Relaxed structures from a DFT study of Tl on Si's site at the 90° Shockley partial in Si (Fd-3m)

They can include metastable forms and reference structures, such as a clean host or a free molecule. Learned potentials proposed many of the starting structures, and made any amorphous part.

The defect in the dipole's cell (Si575Tl, charge -1), relaxed in r2SCAN:
576
Lattice="18.8602 -18.9094 0.0129 21.0645 18.9094 -0.0214 0 0 15.3992" pbc="T T T"
Si 19.64 -16.15 0.019
Si 21.828 -15.348 0.02
Si 15.071 -12.997 0.016
Si 21.739 -12.991 0.014
Si 17.292 -12.203 0.018
Si 23.924 -12.161 0.012
Si 10.55 -9.863 0.018
Si 17.263 -9.838 0.013
Si 23.901 -9.819 0.007
Si 19.488 -9.053 0.012
Si 19.522 -6.692 0.011
Si 8.259 -5.883 0.01
Si 15.072 -5.898 0.004
Si 21.749 -5.901 0.007
Si 28.34 -5.926 0.016
Si 34.841 -3.633 0.004
Si 15.169 -3.533 0.002
Si 21.832 -3.541 0.021
Si 3.681 -2.756 0.021
Si 17.442 -2.757 0.002
Si 24.059 -2.752 0.006
Si 17.741 -0.408 0.011
Si 1.081 0.397 0.031
Si 20.261 2.747 0.004
Si 34.015 2.705 0.017
Si 7.34 2.788 0.002
Si 13.746 2.889 0.016
Si 22.511 3.546 0.004
Si 36.223 3.548 0.007
Si 15.954 3.604 0.006
Si 29.36 5.839 0.025
Si 16.015 5.939 0.009
Si 22.617 5.904 0.003
Si 31.609 6.647 0
Si 11.655 6.715 -0.006
Si 18.226 6.711 0.002
Si 24.86 6.684 0.006
Si 11.655 9.03 0.008
Si 24.891 9.05 0.003
Si 18.247 9.057 0.005
Si 13.85 9.826 0.028
Si 27.127 9.831 0.015
Si 20.454 9.851 -0.001
Si 20.421 12.206 -0.002
Si 27.103 12.206 0.002
Si 16.022 12.941 -0.006
Si 22.629 12.998 -0.005
Si 22.538 15.356 -0.006
Si 18.128 16.135 0.004
Si 28.378 -3.576 0.064
Si 3.347 -0.398 0.082
Si 7.63 0.426 0.071
Si 29.329 3.446 0.054
Si 13.823 12.162 0.054
Si 30.597 -2.847 0.154
Si 13.35 0.607 0.262
Si 31.135 -0.603 0.663
Si 11.136 0.612 1.254
Si 33.34 -0.605 1.663
Si 11.718 -3.426 1.804
Si 10.58 2.863 1.761
Si 16.324 -16.146 1.944
Si 18.524 -15.344 1.946
Si 18.424 -12.988 1.939
Si 25.026 -12.959 1.923
Si 13.896 -12.255 1.939
Si 20.631 -12.197 1.937
Si 13.893 -9.863 1.931
Si 20.6 -9.841 1.933
Si 27.189 -9.819 1.906
Si 16.132 -9.064 1.94
Si 29.408 -9.098 1.926
Si 9.431 -9.039 1.944
Si 22.808 -9.04 1.933
Si 29.399 -6.775 1.928
Si 16.167 -6.688 1.941
Si 22.837 -6.69 1.931
Si 9.435 -6.636 1.931
Si 18.413 -5.908 1.937
Si 25.053 -5.905 1.923
Si 11.687 -5.824 1.869
Si 25.141 -3.552 1.921
Si 4.837 -3.533 1.949
Si 18.506 -3.543 1.944
Si 33.753 -2.895 1.931
Si 20.751 -2.751 1.936
Si 14.054 -2.705 1.905
Si 21.045 -0.399 1.913
Si 27.61 -0.422 1.877
Si 23.319 0.391 1.859
Si 37.711 0.403 1.918
Si 23.619 2.743 1.918
Si 4.076 2.761 1.935
Si 16.968 2.754 1.935
Si 32.73 3.385 1.932
Si 19.194 3.546 1.931
Si 25.908 3.509 1.921
Si 6.227 3.608 1.905
Si 12.717 3.716 1.926
Si 32.72 5.801 1.922
Si 19.297 5.902 1.928
Si 25.983 5.882 1.925
Si 12.742 6.021 1.94
Si 14.952 6.738 1.936
Si 21.52 6.701 1.926
Si 8.344 6.767 1.862
Si 28.265 9.034 1.94
Si 14.955 9.067 1.947
Si 21.554 9.06 1.926
Si 17.155 9.847 1.932
Si 23.778 9.853 1.924
Si 17.117 12.19 1.931
Si 23.754 12.216 1.923
Si 19.31 12.989 1.926
Si 25.979 13.011 1.927
Si 19.227 15.34 1.925
Si 21.408 16.145 1.923
Si 21.083 18.503 1.929
Si 31.591 -6.007 2.019
Si 27.362 -2.782 1.976
Si 7.06 -2.706 1.956
Si 14.531 -0.379 2.006
Si 4.48 0.415 2.001
Si 16.747 0.399 1.958
Si 30.381 2.649 2.034
Si 28.248 6.637 1.963
Si 31.575 -3.68 2.087
Si 6.793 -0.34 2.107
Si 29.807 0.342 2.325
Si 11.235 -0.345 3.462
Si 34.251 0.335 3.681
Si 9.47 3.682 3.695
Si 26.093 -9.067 3.839
Si 12.775 -9.033 3.847
Si 26.095 -6.739 3.849
Si 12.792 -6.633 3.825
Si 21.844 -3.548 3.849
Si 24.073 -2.76 3.842
Si 10.66 -2.651 3.754
Si 24.293 -0.403 3.82
Si 36.565 -0.417 3.787
Si 1.105 0.406 3.848
Si 26.511 0.377 3.768
Si 33.984 2.702 3.83
Si 13.692 2.767 3.827
Si 22.521 3.545 3.842
Si 36.208 3.531 3.838
Si 22.626 5.91 3.846
Si 9.452 6.006 3.764
Si 24.869 6.703 3.841
Si 24.906 9.074 3.845
Si 27.146 12.257 3.848
Si 22.621 12.988 3.848
Si 22.531 15.344 3.844
Si 18.111 16.146 3.841
Si 19.648 -16.145 3.871
Si 21.833 -15.341 3.871
Si 15.064 -13.012 3.859
Si 21.736 -12.99 3.863
Si 17.288 -12.215 3.862
Si 23.928 -12.192 3.857
Si 10.546 -9.871 3.864
Si 17.264 -9.85 3.859
Si 23.893 -9.849 3.855
Si 19.489 -9.061 3.858
Si 19.522 -6.7 3.856
Si 28.312 -6.04 3.855
Si 15.053 -5.873 3.864
Si 21.746 -5.904 3.854
Si 8.323 -5.802 3.865
Si 28.33 -3.73 3.86
Si 34.818 -3.609 3.883
Si 15.117 -3.496 3.869
Si 8.311 -3.388 3.855
Si 3.663 -2.764 3.866
Si 17.404 -2.743 3.865
Si 3.337 -0.405 3.872
Si 17.72 -0.395 3.92
Si 13.434 0.413 3.901
Si 19.991 0.398 3.869
Si 20.271 2.75 3.853
Si 26.98 2.707 3.875
Si 7.296 2.892 3.857
Si 15.905 3.551 3.857
Si 29.353 5.824 3.917
Si 15.996 5.904 3.859
Si 31.606 6.634 3.856
Si 18.211 6.687 3.853
Si 11.645 6.77 3.853
Si 18.239 9.037 3.851
Si 11.638 9.092 3.86
Si 13.856 9.819 3.879
Si 20.446 9.839 3.853
Si 27.149 9.866 3.856
Si 13.837 12.143 3.911
Si 20.414 12.195 3.85
Si 16.017 12.957 3.864
Si 30.465 -2.87 4.028
Si 29.32 3.425 3.981
Si 7.704 0.602 4.124
Si 29.904 -0.617 4.531
Si 9.908 0.604 5.123
Si 27.687 -0.61 5.516
Si 10.447 2.847 5.627
Si 11.708 -3.436 5.74
Si 27.299 -2.897 5.743
Si 33.411 -0.431 5.716
Si 37.695 0.395 5.707
Si 12.664 3.57 5.75
Si 8.359 6.748 5.714
Si 21.102 18.511 5.744
Si 16.298 -16.155 5.788
Si 18.506 -15.357 5.793
Si 18.413 -12.998 5.79
Si 25.024 -12.944 5.796
Si 13.939 -12.208 5.784
Si 20.622 -12.208 5.789
Si 20.589 -9.852 5.786
Si 13.914 -9.833 5.771
Si 27.196 -9.828 5.76
Si 22.797 -9.059 5.78
Si 29.402 -9.065 5.796
Si 9.429 -9.046 5.79
Si 16.15 -9.05 5.781
Si 16.181 -6.683 5.778
Si 22.818 -6.712 5.78
Si 29.393 -6.74 5.811
Si 9.434 -6.645 5.787
Si 31.599 -5.998 5.848
Si 18.424 -5.907 5.78
Si 25.029 -5.941 5.775
Si 11.681 -5.833 5.764
Si 25.086 -3.604 5.774
Si 4.822 -3.55 5.783
Si 18.519 -3.547 5.772
Si 20.762 -2.75 5.767
Si 33.705 -2.795 5.787
Si 7.03 -2.708 5.772
Si 14.015 -2.7 5.821
Si 21.06 -0.401 5.785
Si 4.319 0.409 5.824
Si 16.59 0.405 5.846
Si 23.299 0.407 5.766
Si 16.956 2.748 5.785
Si 4.08 2.773 5.784
Si 23.597 2.758 5.776
Si 19.19 3.539 5.777
Si 32.856 3.505 5.788
Si 6.237 3.63 5.801
Si 25.865 3.553 5.768
Si 12.71 5.912 5.754
Si 19.296 5.898 5.778
Si 25.966 5.913 5.772
Si 32.782 5.879 5.776
Si 14.917 6.694 5.783
Si 21.523 6.691 5.774
Si 28.226 6.671 5.809
Si 14.937 9.036 5.799
Si 21.554 9.051 5.775
Si 28.257 9.055 5.787
Si 17.145 9.815 5.775
Si 23.779 9.84 5.775
Si 17.12 12.157 5.773
Si 23.75 12.203 5.771
Si 19.305 12.988 5.772
Si 25.972 12.996 5.772
Si 19.227 15.346 5.763
Si 21.412 16.149 5.765
Si 31.577 -3.674 5.906
Si 6.527 -0.375 5.884
Si 14.267 -0.34 5.948
Si 30.632 2.679 5.889
Si 31.225 0.368 6.179
Si 9.814 -0.375 7.309
Si 26.761 0.377 7.51
Si 10.408 -2.683 7.598
Si 24.448 -0.408 7.631
Si 34.51 0.366 7.608
Si 27.015 2.726 7.646
Si 9.465 3.671 7.586
Si 9.443 5.993 7.64
Si 19.639 -16.15 7.719
Si 21.827 -15.348 7.72
Si 15.07 -12.998 7.715
Si 21.739 -12.991 7.714
Si 17.291 -12.204 7.717
Si 23.924 -12.161 7.712
Si 10.55 -9.864 7.717
Si 17.262 -9.839 7.712
Si 23.901 -9.819 7.708
Si 12.786 -9.053 7.698
Si 19.487 -9.053 7.71
Si 26.109 -9.037 7.686
Si 12.815 -6.668 7.675
Si 19.521 -6.693 7.71
Si 26.129 -6.696 7.7
Si 8.259 -5.883 7.711
Si 15.072 -5.899 7.706
Si 21.748 -5.903 7.707
Si 28.338 -5.922 7.733
Si 28.37 -3.57 7.693
Si 34.832 -3.634 7.674
Si 8.186 -3.51 7.7
Si 15.169 -3.533 7.705
Si 21.827 -3.542 7.69
Si 3.681 -2.756 7.721
Si 17.442 -2.758 7.705
Si 24.051 -2.752 7.681
Si 17.741 -0.408 7.712
Si 36.723 -0.412 7.664
Si 1.081 0.397 7.731
Si 19.98 0.397 7.694
Si 20.261 2.747 7.705
Si 34.013 2.703 7.716
Si 7.34 2.788 7.701
Si 13.746 2.889 7.716
Si 29.33 3.44 7.743
Si 22.511 3.545 7.704
Si 36.221 3.546 7.706
Si 15.955 3.604 7.707
Si 29.361 5.835 7.72
Si 16.015 5.94 7.709
Si 22.617 5.904 7.703
Si 31.609 6.645 7.7
Si 11.655 6.715 7.671
Si 18.226 6.711 7.703
Si 24.861 6.684 7.707
Si 11.655 9.029 7.673
Si 24.891 9.05 7.704
Si 18.246 9.057 7.706
Si 13.849 9.827 7.724
Si 27.127 9.831 7.715
Si 20.454 9.851 7.699
Si 20.42 12.206 7.698
Si 27.103 12.206 7.703
Si 16.019 12.94 7.688
Si 22.629 12.998 7.697
Si 22.537 15.356 7.694
Si 18.121 16.135 7.683
Si 3.347 -0.398 7.781
Si 7.63 0.426 7.771
Si 13.82 12.163 7.766
Si 30.588 -2.853 7.865
Si 13.35 0.608 7.963
Si 31.129 -0.609 8.367
Si 11.137 0.614 8.954
Si 33.335 -0.617 9.367
Si 11.721 -3.425 9.506
Si 27.285 -2.692 9.513
Si 27.586 -0.374 9.543
Si 10.579 2.865 9.46
Si 16.321 -16.148 9.643
Si 18.521 -15.346 9.645
Si 18.422 -12.989 9.638
Si 25.024 -12.964 9.622
Si 13.896 -12.256 9.639
Si 20.629 -12.198 9.637
Si 13.894 -9.863 9.63
Si 20.6 -9.841 9.632
Si 27.189 -9.823 9.607
Si 16.134 -9.064 9.64
Si 29.422 -9.134 9.599
Si 9.431 -9.04 9.644
Si 22.807 -9.04 9.634
Si 29.41 -6.827 9.616
Si 16.17 -6.687 9.641
Si 22.847 -6.686 9.631
Si 9.436 -6.637 9.631
Si 18.417 -5.908 9.637
Si 25.063 -5.896 9.627
Si 11.688 -5.824 9.569
Si 4.834 -3.534 9.65
Si 18.521 -3.544 9.64
Si 25.121 -3.535 9.594
Si 33.769 -2.906 9.608
Si 20.772 -2.753 9.629
Si 14.058 -2.704 9.608
Si 21.051 -0.401 9.611
Si 23.323 0.391 9.561
Si 37.705 0.4 9.617
Si 23.623 2.741 9.616
Si 4.074 2.758 9.634
Si 16.969 2.754 9.636
Si 32.727 3.385 9.631
Si 19.195 3.546 9.633
Si 25.916 3.494 9.613
Si 6.226 3.604 9.604
Si 12.714 3.724 9.621
Si 32.72 5.8 9.621
Si 19.297 5.901 9.629
Si 25.987 5.87 9.621
Si 12.737 6.03 9.63
Si 14.95 6.739 9.634
Si 21.521 6.699 9.628
Si 8.342 6.764 9.56
Si 28.266 9.03 9.638
Si 14.951 9.067 9.646
Si 21.554 9.059 9.627
Si 17.15 9.849 9.63
Si 23.778 9.849 9.627
Si 17.114 12.192 9.629
Si 23.754 12.214 9.625
Si 19.307 12.989 9.623
Si 25.978 13.01 9.627
Si 19.212 15.339 9.617
Si 21.396 16.143 9.617
Si 21.078 18.501 9.626
Si 31.582 -6.002 9.728
Si 7.057 -2.706 9.657
Si 14.532 -0.376 9.709
Si 4.478 0.412 9.701
Si 16.75 0.4 9.66
Si 30.377 2.648 9.729
Si 28.25 6.631 9.661
Si 31.596 -3.671 9.79
Si 6.792 -0.34 9.807
Si 29.795 0.345 10.019
Si 11.235 -0.344 11.162
Si 34.246 0.33 11.382
Si 9.469 3.682 11.395
Si 26.061 -9.1 11.538
Si 12.777 -9.032 11.547
Si 26.078 -6.785 11.548
Si 12.794 -6.632 11.525
Tl 28.325 -3.779 11.524
Si 24.091 -2.755 11.544
Si 10.659 -2.65 11.453
Si 24.3 -0.401 11.522
Si 36.561 -0.419 11.487
Si 1.099 0.4 11.547
Si 26.519 0.37 11.477
Si 33.981 2.699 11.53
Si 13.688 2.778 11.527
Si 22.527 3.541 11.543
Si 36.205 3.529 11.537
Si 22.629 5.905 11.546
Si 9.45 6.007 11.463
Si 24.875 6.688 11.543
Si 24.909 9.063 11.545
Si 20.411 12.196 11.549
Si 27.146 12.254 11.547
Si 22.618 12.987 11.547
Si 22.519 15.343 11.542
Si 18.105 16.143 11.54
Si 19.641 -16.152 11.57
Si 21.825 -15.352 11.571
Si 15.064 -13.013 11.559
Si 21.725 -13.005 11.562
Si 17.287 -12.215 11.562
Si 23.914 -12.215 11.557
Si 10.548 -9.871 11.563
Si 23.872 -9.88 11.554
Si 17.265 -9.849 11.559
Si 19.49 -9.06 11.557
Si 19.528 -6.7 11.556
Si 28.314 -6.256 11.557
Si 15.056 -5.872 11.563
Si 21.754 -5.903 11.554
Si 8.322 -5.803 11.564
Si 34.812 -3.609 11.583
Si 15.129 -3.495 11.569
Si 21.862 -3.547 11.55
Si 8.311 -3.389 11.554
Si 3.655 -2.767 11.565
Si 17.422 -2.744 11.565
Si 3.333 -0.407 11.571
Si 17.727 -0.395 11.62
Si 13.432 0.421 11.6
Si 19.999 0.395 11.57
Si 20.275 2.747 11.553
Si 26.984 2.699 11.578
Si 7.295 2.891 11.556
Si 15.903 3.553 11.556
Si 29.355 5.822 11.616
Si 15.992 5.905 11.559
Si 31.607 6.635 11.555
Si 18.208 6.689 11.552
Si 11.645 6.769 11.552
Si 18.235 9.039 11.551
Si 11.637 9.088 11.558
Si 13.853 9.817 11.578
Si 20.443 9.84 11.552
Si 27.149 9.862 11.555
Si 13.837 12.141 11.611
Si 16.016 12.958 11.564
Si 30.637 -2.77 11.735
Si 29.322 3.424 11.682
Si 7.704 0.601 11.823
Si 29.929 -0.6 12.236
Si 9.907 0.605 12.823
Si 27.699 -0.596 13.241
Si 10.446 2.849 13.327
Si 11.711 -3.436 13.438
Si 33.409 -0.435 13.419
Si 37.694 0.393 13.406
Si 8.356 6.745 13.415
Si 21.1 18.509 13.444
Si 16.296 -16.157 13.488
Si 18.504 -15.359 13.493
Si 18.412 -12.999 13.491
Si 25.022 -12.949 13.496
Si 13.942 -12.204 13.484
Si 20.62 -12.209 13.489
Si 20.589 -9.852 13.487
Si 13.918 -9.829 13.47
Si 27.195 -9.832 13.458
Si 22.796 -9.059 13.478
Si 29.415 -9.102 13.52
Si 9.429 -9.047 13.49
Si 16.153 -9.048 13.481
Si 29.408 -6.794 13.521
Si 16.185 -6.681 13.477
Si 22.829 -6.709 13.481
Si 9.434 -6.646 13.486
Si 31.595 -5.993 13.54
Si 18.429 -5.905 13.479
Si 25.04 -5.933 13.47
Si 11.682 -5.833 13.463
Si 4.818 -3.551 13.48
Si 25.078 -3.59 13.496
Si 18.535 -3.547 13.477
Si 20.786 -2.753 13.477
Si 33.735 -2.798 13.514
Si 7.027 -2.709 13.47
Si 14.018 -2.698 13.516
Si 21.069 -0.402 13.489
Si 4.317 0.406 13.522
Si 16.591 0.406 13.543
Si 23.308 0.403 13.471
Si 16.956 2.748 13.483
Si 4.078 2.77 13.483
Si 23.603 2.754 13.48
Si 19.191 3.539 13.475
Si 25.876 3.533 13.482
Si 32.859 3.513 13.489
Si 6.235 3.626 13.501
Si 12.66 3.578 13.453
Si 12.705 5.922 13.462
Si 19.295 5.898 13.476
Si 25.971 5.898 13.479
Si 32.786 5.885 13.475
Si 14.915 6.695 13.484
Si 21.523 6.69 13.472
Si 28.228 6.668 13.51
Si 14.934 9.035 13.499
Si 21.554 9.05 13.473
Si 28.257 9.052 13.487
Si 17.142 9.817 13.477
Si 23.779 9.837 13.472
Si 17.118 12.159 13.474
Si 23.749 12.201 13.468
Si 19.303 12.988 13.473
Si 25.971 12.994 13.47
Si 19.217 15.345 13.468
Si 21.404 16.146 13.467
Si 31.616 -3.667 13.61
Si 27.244 -2.828 13.597
Si 6.526 -0.375 13.583
Si 14.268 -0.337 13.645
Si 30.635 2.697 13.599
Si 31.233 0.397 13.887
Si 9.814 -0.375 15.008
Si 26.78 0.359 15.235
Si 10.408 -2.683 15.295
Si 24.459 -0.409 15.338
Si 34.518 0.37 15.302
Si 9.465 3.671 15.288
Si 9.443 5.993 15.342
Si 12.786 -9.052 15.397
Si 26.109 -9.037 15.383
Si 12.816 -6.667 15.374
Si 26.13 -6.696 15.397
Si 8.185 -3.51 15.397
Si 36.727 -0.411 15.367
Si 19.98 0.397 15.392
Si 27.019 2.714 15.381
